First-principles data

crystal	symmetry	case	measured	functional	remark	result
4H-carborundum	-	C-site Al, polytype 4H, C h-site, defect charge +1, spin 2S = 2, no carrier-phonon scattering, orientational average	-	HSE06 (partly with r²SCAN force constants) + T-matrix and Boltzmann transport	the same calculation in r2SCAN missed its lab check on dopants that give free carriers; the defect's scattering is probably a little low; leaves out scattering by the defect's spin or reorientation; from a small supercell, whose images affect the defect strongly	κ_lat(300 K) at a defect concentration of 1×10¹⁷ cm⁻³ 468 W/m-K; lattice thermal conductivity κL (300 K, 1e18 defects/cm³) 442 W/m-K; lattice heat conductivity for 1 × 10¹⁹ defects per cubic centimeter at room temperature 334 W/m-K; 300 K lattice thermal conductivity at a defect density of 1E20 cm-3 170 W/m-K
IGZO (ZnInGaO4)	R3m, no. 160	In-site vanadium, modeled as ordered, 1 x 10^20 defects per cm^3 of charge +2, ignoring phonon scattering by free carriers, mean over all directions	-	HSE06 (partly with r²SCAN force constants) + T-matrix and Boltzmann transport	the same calculation in r2SCAN missed its lab check on dopants that give free carriers; the change in the bonds probably reaches beyond the atoms calculated; the real, disordered material conducts heat much less well	phonon thermal conductivity at room temperature with the defect's mass mismatch but unchanged force constants 24.2 W/m-K
zinc-blende InP	F-43m	Ga on In's site, neutral, 1e20 defects/cm³	-	HSE06 (partly with r²SCAN force constants) + T-matrix and Boltzmann transport	the same calculation in r2SCAN missed its lab check	lattice contribution to thermal conductivity at room temperature including boundary scattering with Lb = 20 nm 4.32 W/m-K; lattice contribution to thermal conductivity at room temperature including boundary scattering with Lb = 100 nm 10.8 W/m-K; lattice contribution to thermal conductivity at room temperature including boundary scattering with Lb = 1000 nm 25.8 W/m-K
zinc-blende GaAs	F-43m	Pd on Ga's site, charge -1, no free-carrier scattering, 1e20 defects/cm³	-	r²SCAN + T-matrix and Boltzmann transport	this method missed its lab check on dopants that give free carriers; the defect's scattering is probably a little low; rough, as its electronic state depends on the k-points; rough, as an atom is too loosely held to be harmonic; sensitive to a small gap between the defect's levels	lattice contribution to thermal conductivity at room temperature including boundary scattering with Lb = 20 nm 5.30 W/m-K; lattice contribution to thermal conductivity at room temperature including boundary scattering with Lb = 100 nm 9.48 W/m-K; lattice contribution to thermal conductivity at room temperature including boundary scattering with Lb = 1000 nm 13.9 W/m-K
wurtzite aluminium nitride	P6_3mc, no. 186	Al-site Hf, q = +1, w/o free-carrier scattering, directional avg.	-	r²SCAN + T-matrix and Boltzmann transport	this method missed its lab check on dopants that give free carriers; the defect's scattering is probably a little low	κ_lat(300 K) at a defect concentration of 1×10¹⁷ cm⁻³ 341 W/m-K; lattice thermal conductivity κL (300 K, 1e18 defects/cm³) 318 W/m-K; lattice heat conductivity for 1 × 10¹⁹ defects per cubic centimeter at room temperature 242 W/m-K; 300 K lattice thermal conductivity at a defect density of 1E20 cm-3 114 W/m-K; phonon thermal conductivity at room temperature and a defect density of 1 × 10²¹ cm⁻³ 29.7 W/m-K
diamond (carbon)	-	Be substitutional, charge state -2, free-carrier scattering neglected	-	r²SCAN + T-matrix and Boltzmann transport	this method missed its lab check on dopants that give free carriers	κ_lat(300 K) at a defect concentration of 1×10¹⁷ cm⁻³ 2340 W/m-K; lattice thermal conductivity κL (300 K, 1e18 defects/cm³) 2310 W/m-K; lattice heat conductivity for 1 × 10¹⁹ defects per cubic centimeter at room temperature 2090 W/m-K; 300 K lattice thermal conductivity at a defect density of 1E20 cm-3 1340 W/m-K; phonon thermal conductivity at room temperature and a defect density of 1 × 10²¹ cm⁻³ 602 W/m-K
hexagonal gallium mononitride	-	N-site F, neutral defect, fluorine relaxed off-site into a vacancy–interstitial-like configuration, averaged over crystal directions	-	r²SCAN + T-matrix and Boltzmann transport	this method missed its lab check; rough, as an atom is too loosely held to be harmonic	κ_lat(300 K) at a defect concentration of 1×10¹⁷ cm⁻³ 239 W/m-K; lattice thermal conductivity κL (300 K, 1e18 defects/cm³) 227 W/m-K; lattice heat conductivity for 1 × 10¹⁹ defects per cubic centimeter at room temperature 175 W/m-K; 300 K lattice thermal conductivity at a defect density of 1E20 cm-3 76.0 W/m-K
zinc-blende GeSi	F-43m	interstitial Ni, ordered model, neutral	-	r²SCAN + T-matrix and Boltzmann transport	this method missed its lab check; the real, disordered material conducts heat much less well; rough, as an atom is too loosely held to be harmonic	κ_lat(300 K) at a defect concentration of 1×10¹⁷ cm⁻³ 127 W/m-K; lattice thermal conductivity κL (300 K, 1e18 defects/cm³) 122 W/m-K; lattice heat conductivity for 1 × 10¹⁹ defects per cubic centimeter at room temperature 101 W/m-K; 300 K lattice thermal conductivity at a defect density of 1E20 cm-3 54.4 W/m-K; phonon thermal conductivity at room temperature and a defect density of 1 × 10²¹ cm⁻³ 21.5 W/m-K
corundum (aluminium oxide)	-	-	thermal conductivity = 35 W/(m K) (α (sapphire), single crystal, along c)	r²SCAN + Boltzmann transport (3- and 4-phonon and isotope scattering)	not checked against measurements	lattice thermal conductivity perpendicular to the c axis at room temperature 39.0 W/m-K; c-axis lattice thermal conductivity κL at room temperature 40.6 W/m-K
zinc-blende GaP	F-43m	Hf on Ga's site, charge +1, no free-carrier scattering, 1e20 defects/cm³	-	PBEsol (partly with r²SCAN force constants) + T-matrix and Boltzmann transport	the same calculation in r2SCAN missed its lab check on dopants that give free carriers; the defect's scattering is probably a little low; from a small supercell, whose images affect the defect strongly	lattice contribution to thermal conductivity at room temperature including boundary scattering with Lb = 20 nm 5.66 W/m-K; lattice contribution to thermal conductivity at room temperature including boundary scattering with Lb = 100 nm 10.6 W/m-K; lattice contribution to thermal conductivity at room temperature including boundary scattering with Lb = 1000 nm 17.1 W/m-K
monoclinic hafnium dioxide	-	Hf-site La, charge state -1, free-carrier scattering neglected, defect concentration 1 × 10²⁰ cm⁻³, directionally averaged	-	PBEsol (partly with r²SCAN force constants) + T-matrix and Boltzmann transport	the same calculation in r2SCAN missed its lab check on dopants that give free carriers; the defect's scattering is probably a little low; the host's anharmonic force constants fit less well than usual	lattice contribution to thermal conductivity at room temperature including boundary scattering with Lb = 20 nm 4.77 W/m-K; lattice contribution to thermal conductivity at room temperature including boundary scattering with Lb = 100 nm 7.20 W/m-K; lattice contribution to thermal conductivity at room temperature including boundary scattering with Lb = 1000 nm 9.90 W/m-K
zinc-blende AlP	F-43m	O on P's site, charge +1, O relaxed off the site, no free-carrier scattering, 1e20 defects/cm³	-	HSE06 (partly with r²SCAN force constants) + T-matrix and Boltzmann transport	the same calculation in r2SCAN missed its lab check on dopants that give free carriers; the defect's scattering is probably a little low	lattice contribution to thermal conductivity at room temperature including boundary scattering with Lb = 20 nm 10.3 W/m-K; lattice contribution to thermal conductivity at room temperature including boundary scattering with Lb = 100 nm 19.9 W/m-K; lattice contribution to thermal conductivity at room temperature including boundary scattering with Lb = 1000 nm 33.6 W/m-K